Crystal & Case & Functional & Remark & Highest energy on the proposed pathway, relative to the vapor-phase reactant [eV] \\
\hline
the reaction H2O2* → 2 OH* on Mo(110) precovered with 12.5 CO per nm² & 1.12 nm² cell & optB88-vdW//rev-vdW-DF2 & the same calculation in rev-vdW-DF2 missed its lab check on clean surfaces' barriers; any barrier to entering the layer is left out; no saddle was found on the path & -0.44 \\
Ir(acac)(CO)₂(a) → Ir(CO)₂(a) + acac(a) on Al-covered Ir(211), 4.4 Al per nm² & 1.82 nm² cell, acac: acetylacetonate & optB88-vdW//rev-vdW-DF2 & the same calculation in rev-vdW-DF2 missed its lab check on clean surfaces' barriers; no saddle, as the path falls straight to the products & -3.88 \\